## tricarbon disulfide (Cmce), under an applied pressure of 1 GPa
DFT-LDA results
average volume per atom: 17.0 Å3/atom

## BeCd₂ZnSe₄ (R3m)
r2SCAN meta-GGA results
average volume per atom: 24.3 Å3/atom

## Mg₂BeSe₃ (Cc)
HSE06 hybrid DFT results
average volume per atom: 22.9 Å3/atom

## half-Heusler TiCoSb (F-43m), -0.75% biaxial strain in the (001) plane
DFT (PBEsol) results
average volume per atom: 16.2 Å3/atom

## Sc6Ir3Ni2Pd (Cmmm)
r2SCAN meta-GGA results
average volume per atom: 16.5 Å3/atom

## LaCoH₆ (R3̄m)
DFT-LDA results
average volume per atom: 7.8 Å3/atom

## Li₅AgCu₄ (Cmmm)
DFT-LDA results
average volume per atom: 12.6 Å3/atom

## KYIn₂Cl₆ (R3)
BEEF-vdW results
average volume per atom: 34.9 Å3/atom